Calculated properties

| crystal | case | functional | remark | result |
|---|---|---|---|---|
| 180° (010) wall between ferroelectric domains of Pca21 orthorhombic ZrO2 | unflipped tetragonal pattern, half-cell-shifted polar layers, under +3% (a) and 0% (b) strain orthogonal to the polar axis | r2SCAN | not checked against measurements | domain wall energy 207.1 mJ/m²; barrier for the whole wall to move one step, with oxygen staying in its cation tetrahedron 6.4 mJ/m²; cross-wall polarization change (O staying in its cation tetrahedron) 86.1 μC/cm² |
| 180° (100) wall between ferroelectric domains of Pca21 orthorhombic HfO2 | with the tetragonal pattern reversed and the polar layers shifted by half a cell | PBEsol | not checked against measurements | domain wall energy 813.2 mJ/m²; barrier for the whole wall to move one step, with oxygen staying in its cation tetrahedron 319.6 mJ/m²; cross-wall polarization change (O staying in its cation tetrahedron) 108.7 μC/cm² |
| 180° (010) wall between ferroelectric domains of Pca21 orthorhombic Hf0.5Zr0.5O2 | with the tetragonal pattern reversed and the polar layers in register, which is locally Pbca, cations ordered in planes that alternate along a | r²SCAN+rVV10 | not checked against measurements | domain wall energy -30.5 mJ/m²; wall-migration energy barrier for a single step of the entire wall, with O moving across the cation plane 208.7 mJ/m²; polarization step across the DW, with oxygen crossing the cation plane 134.2 μC/cm²; expansion across the domain wall -3 pm |
| (11-20)-oriented 180° domain wall in GaN with the wurtzite structure | armchair polarity-inversion boundary at +1% biaxial strain across the c axis | LDA on r²SCAN+rVV10 geometries | not checked against measurements | domain wall energy 380.5 mJ/m²; DW migration barrier (whole wall, one step) 299.6 mJ/m² |